First-principles data

HSE06 with spin–orbit coupling gives Cu2CdSnTe2S2 (Fmm2) an a-axis electrical conductivity per relaxation time σ/τ of the undoped material at 300 K of 4.3e-05 ×10¹⁸ per Ω m s, an a-axis electrical conductivity per relaxation time σ/τ of the undoped material at 600 K of 0.023 ×10¹⁸ per Ω m s, an a-axis electrical conductivity per relaxation time σ/τ of the undoped material at 900 K of 0.27 ×10¹⁸ per Ω m s, an undoped electrical conductivity over relaxation time along the b axis at 300 K of 2.5e-05 ×10¹⁸ per Ω m s, an undoped electrical conductivity over relaxation time along the b axis at 600 K of 0.013 ×10¹⁸ per Ω m s and an undoped electrical conductivity over relaxation time along the b axis at 900 K of 0.15 ×10¹⁸ per Ω m s.